First-principles data

[r2SCAN+rVV10] α-cristobalite SiO2(101) surface with 4.9 single silanol groups per nm², band of the torsion of OH bonded to Si (mixed with the bend of SiH bonded to two N and O; the lower in wavenumber of 2 such; one mode per cell) at the reacting site after the step Hf-O-H* + SiH(NMe2)3 → Hf-O-SiH(NMe2)2* + HNMe2 (earlier: HfCl4 binds at O-H and loses Cl as HCl, then H2O replaces the grafted group's Cl with OH, releasing HCl (three times)), 1.6 nm² per periodic cell (remark: not checked against measurements; the product may have lower forms): integrated IR absorption intensity per cell, polarised along the surface normal = 0.0 km/mol